Relaxed structures from a DFT study of Au on Si's site next to Se on Si's site in Si (Fd-3m)

They can include metastable forms, forms that only their symmetry keeps from distorting, and reference structures, such as a clean host or a free molecule. Many lattices were held, and may come from another functional. Learned potentials proposed many of the starting structures, and made any amorphous part.

A supercell with the defect (1 Au, 1 Se and 214 Si atoms, net moment 1 μB), relaxed in HSE06:
216
Lattice="16.3327 0 0 0 0 16.3327 0 -16.3327 0" pbc="T T T"
Si 0.676 -15.653 0.672
Si 6.124 -15.653 0.677
Si 11.566 -15.651 0.68
Si 3.401 -12.934 0.674
Si 8.847 -12.932 0.681
Si 14.288 -12.932 0.679
Si 0.68 -10.203 0.685
Si 6.124 -10.209 0.679
Si 11.567 -10.212 0.683
Si 3.402 -7.486 0.676
Si 8.847 -7.487 0.68
Si 14.288 -7.497 0.698
Si 0.679 -4.761 0.672
Si 6.123 -4.765 0.677
Si 11.567 -4.763 0.686
Si 3.401 -2.042 0.671
Si 8.834 -2.043 0.693
Si 14.288 -2.041 0.676
Si 4.766 -14.289 2.037
Si 10.209 -14.29 2.042
Si 15.652 -14.292 2.038
Si 2.043 -11.574 2.04
Si 7.487 -11.569 2.041
Si 12.929 -11.573 2.042
Si 4.764 -8.847 2.038
Si 10.208 -8.848 2.043
Si 15.652 -8.85 2.044
Si 2.042 -6.122 2.031
Si 7.487 -6.125 2.04
Si 12.928 -6.123 2.047
Si 4.765 -3.401 2.033
Si 10.21 -3.401 2.048
Si 15.65 -3.402 2.035
Si 2.043 -0.678 2.032
Si 7.483 -0.678 2.044
Si 12.93 -0.68 2.04
Si 3.403 -15.652 3.395
Si 8.85 -15.652 3.403
Si 14.287 -15.648 3.4
Si 0.679 -12.934 3.404
Si 6.127 -12.931 3.401
Si 11.569 -12.932 3.405
Si 3.405 -10.212 3.398
Si 8.848 -10.209 3.403
Si 14.289 -10.204 3.395
Si 0.686 -7.489 3.391
Si 6.128 -7.489 3.399
Si 11.569 -7.485 3.406
Si 3.411 -4.77 3.39
Si 8.851 -4.766 3.403
Si 14.293 -4.758 3.404
Si 0.681 -2.04 3.39
Si 6.132 -2.046 3.395
Si 11.577 -2.038 3.411
Si 15.653 -11.553 4.747
Si 15.646 -6.142 4.745
Si 2.047 -3.406 4.74
Si 4.783 -0.672 4.743
Si 2.048 -14.298 4.769
Si 7.491 -14.289 4.762
Si 12.931 -14.289 4.769
Si 4.766 -11.571 4.761
Si 10.21 -11.57 4.765
Si 2.045 -8.848 4.754
Si 7.489 -8.848 4.763
Si 12.929 -8.849 4.764
Si 4.769 -6.126 4.758
Si 10.212 -6.123 4.768
Si 7.495 -3.401 4.763
Si 12.943 -3.399 4.781
Si 10.214 -0.676 4.768
Si 15.656 -0.68 4.752
Si 6.131 -15.652 6.124
Si 11.582 -15.658 6.135
Si 0.652 -15.643 6.129
Si 3.402 -12.927 6.126
Si 8.852 -12.933 6.126
Si 14.295 -12.902 6.099
Si 0.684 -10.203 6.116
Si 6.13 -10.212 6.122
Si 11.569 -10.208 6.126
Si 3.415 -7.497 6.113
Si 8.851 -7.486 6.125
Si 14.291 -7.488 6.125
Si 0.71 -4.805 6.087
Si 6.137 -4.77 6.117
Si 11.572 -4.757 6.132
Si 3.443 -2.067 6.083
Si 8.857 -2.042 6.127
Si 14.296 -2.005 6.144
Si 15.632 -3.49 7.411
Si 2.125 -0.657 7.402
Si 4.758 -14.298 7.48
Si 10.216 -14.29 7.489
Si 15.642 -14.241 7.47
Si 2.045 -11.556 7.482
Si 7.487 -11.575 7.484
Si 12.93 -11.569 7.486
Si 15.65 -8.853 7.482
Si 4.773 -8.849 7.482
Si 10.211 -8.845 7.486
Si 2.048 -6.152 7.479
Si 7.496 -6.122 7.486
Si 12.939 -6.118 7.486
Si 4.787 -3.406 7.481
Si 10.224 -3.389 7.499
Si 7.496 -0.677 7.485
Si 12.964 -0.642 7.537
Si 14.315 -15.548 8.845
Si 0.687 -12.909 8.839
Si 6.123 -12.934 8.848
Si 3.411 -10.204 8.844
Si 8.841 -10.203 8.847
Si 14.289 -10.208 8.848
Si 0.681 -7.499 8.846
Si 6.136 -7.49 8.841
Si 3.441 -4.805 8.817
Si 8.856 -4.761 8.849
Se 0.764 -2.12 8.763
Si 6.137 -2.04 8.846
Si 8.856 -15.652 8.851
Si 3.397 -15.643 8.875
Si 11.555 -12.912 8.856
Si 11.569 -7.481 8.852
Si 14.284 -4.76 8.887
Si 11.594 -2.037 8.866
Si 7.488 -14.292 10.208
Si 12.921 -14.265 10.205
Si 2.054 -14.243 10.218
Si 4.779 -11.554 10.206
Si 10.196 -11.556 10.21
Si 15.65 -11.566 10.211
Si 2.045 -8.853 10.209
Si 7.483 -8.849 10.209
Si 12.927 -8.848 10.209
Si 4.782 -6.142 10.215
Si 10.184 -6.147 10.213
Si 15.651 -6.144 10.209
Si 2.116 -3.49 10.228
Si 7.493 -3.402 10.21
Si 4.775 -0.68 10.205
Si 10.218 -0.678 10.214
Si 12.893 -3.433 10.255
Au 15.466 -0.6 10.388
Si 0.678 -15.553 11.547
Si 11.59 -15.66 11.574
Si 6.127 -15.648 11.573
Si 3.426 -12.903 11.564
Si 8.849 -12.933 11.572
Si 14.283 -12.918 11.576
Si 0.679 -10.208 11.571
Si 6.131 -10.205 11.569
Si 11.562 -10.203 11.574
Si 3.403 -7.49 11.569
Si 8.83 -7.497 11.573
Si 14.282 -7.492 11.578
Si 0.64 -4.761 11.578
Si 6.125 -4.758 11.568
Si 11.534 -4.802 11.571
Si 14.217 -2.139 11.649
Si 3.384 -2.006 11.564
Si 8.853 -2.04 11.572
Si 4.758 -14.29 12.928
Si 10.216 -14.299 12.926
Si 15.653 -14.266 12.939
Si 2.04 -11.57 12.93
Si 7.485 -11.573 12.931
Si 12.926 -11.56 12.935
Si 4.765 -8.85 12.932
Si 10.2 -8.846 12.934
Si 15.65 -8.849 12.933
Si 2.043 -6.119 12.922
Si 7.481 -6.123 12.932
Si 12.921 -6.131 12.939
Si 4.747 -3.4 12.917
Si 10.206 -3.407 12.936
Si 7.488 -0.681 12.93
Si 1.99 -0.643 12.897
Si 15.607 -3.437 12.971
Si 12.906 -0.72 12.955
Si 3.391 -15.658 14.278
Si 8.847 -15.652 14.293
Si 14.285 -15.66 14.272
Si 0.671 -12.913 14.304
Si 6.122 -12.933 14.291
Si 11.569 -12.931 14.291
Si 3.4 -10.209 14.29
Si 8.845 -10.212 14.293
Si 14.286 -10.203 14.299
Si 0.676 -7.482 14.29
Si 6.122 -7.485 14.291
Si 11.563 -7.49 14.297
Si 3.395 -4.758 14.289
Si 8.842 -4.762 14.292
Si 14.288 -4.803 14.328
Si 0.662 -2.038 14.268
Si 6.116 -2.038 14.283
Si 11.54 -2.038 14.32
Si 2.037 -14.291 15.644
Si 12.934 -14.299 15.645
Si 4.762 -11.57 15.65
Si 2.041 -8.845 15.649
Si 4.76 -6.123 15.648
Si 2.03 -3.389 15.637
Si 7.478 -3.401 15.649
Si 4.758 -0.676 15.646
Si 15.645 -0.678 15.642
Si 7.486 -14.291 15.651
Si 10.207 -11.572 15.653
Si 15.649 -11.557 15.664
Si 7.484 -8.848 15.651
Si 12.925 -8.846 15.661
Si 10.205 -6.123 15.654
Si 15.647 -6.148 15.677
Si 12.923 -3.407 15.655
Si 10.186 -0.684 15.674
